First-principles data

r2SCAN on r2SCAN+rVV10 geometries run on free-standing (001) slab of tetragonal (P42/nmc) Hf0.5Zr0.5O2 with 6 cation layers, indexed on a 3.6 × 3.6 × 5.2 Å cell, Hf and Zr in alternate planes, with 1 NH3 taken up on each face per 26 Å² cell (remark: not checked against measurements; the film left that phase as it relaxed, and what it became depends on the search; sensitive to the arrangement of H) finished: magnitude of the difference between its faces' vacuum levels = 0.00 eV
r2SCAN on r2SCAN+rVV10 geometries run on freestanding (001)-oriented antipolar Pbca HfO2 thin film with a thickness of 6 cation layers, indexed on a 10.0 × 5.2 × 5.0 Å cell, with 2 H2O taken up on each face per 52 Å² cell (remark: not checked against measurements; sensitive to the arrangement of H) finished: magnitude of the difference between its faces' vacuum levels = 0.39 eV
PBEsol on r2SCAN+rVV10 geometries run on free-standing ZrO2 slab (parent phase: monoclinic P21/c, orientation: (011), cation layers: 8), with 1 × (O replaced by NH) on each face per 38 Å² cell (remark: not checked against measurements; sensitive to the arrangement of H) finished: magnitude of the difference between its faces' vacuum levels = 0.00 eV